## orthorhombic Na₅MnO₄ in Pmn2₁, #31
r²SCAN+U results
cV(298 K): 0.906 J g⁻¹ K⁻¹

## monoclinic SrFe₂O₄ in P2₁/m, #11
r²SCAN+U results
cV(298 K): 0.532 J g⁻¹ K⁻¹

## tetragonal Ba₂Mn₂OSe₂F₂ in I4/mmm, #139
r2SCAN results
cV(298 K): 0.352 J g⁻¹ K⁻¹

## InCr2F6 in C2
r²SCAN+U results
cV(298 K): 0.575 J g⁻¹ K⁻¹

## stannite CuZn₂InSe₄
r2SCAN results
cV(298 K): 0.304 J g⁻¹ K⁻¹

## orthorhombic Ca₃Ga₂P₄ in Pnnm, #58
r2SCAN results
cV(298 K): 0.533 J g⁻¹ K⁻¹

## orthorhombic Cu₂(OH)₃Cl in Pnma, #62
r2SCAN results
cV(298 K): 0.657 J g⁻¹ K⁻¹

## TiRuIrAl in F-43m
r2SCAN results
cV(298 K): 0.241 J g⁻¹ K⁻¹

## SrCaSn2O6 in Pmn21
r2SCAN results
cV(298 K): 0.432 J g⁻¹ K⁻¹

## AgScS2 in C2/m
r2SCAN results
cV(298 K): 0.422 J g⁻¹ K⁻¹

## ZrRuI6 in P31m
r²SCAN+rVV10 results
cV(298 K): 0.203 J g⁻¹ K⁻¹

## SrCo3(P2O7)2 in P21/c
r²SCAN+U results
cV(298 K): 0.593 J g⁻¹ K⁻¹

## triclinic BaAu₂SnSe₃S in P1, #1
r²SCAN+rVV10 results
cV(298 K): 0.208 J g⁻¹ K⁻¹

## Sr5NbN5 in Pbcm
r2SCAN results
cV(298 K): 0.388 J g⁻¹ K⁻¹

## rhombohedral CdAl₄P₄Se in R3m, #160
r2SCAN results
cV(298 K): 0.502 J g⁻¹ K⁻¹

## FrCaH3 in Pm-3m
r2SCAN results
cV(298 K): 0.303 J g⁻¹ K⁻¹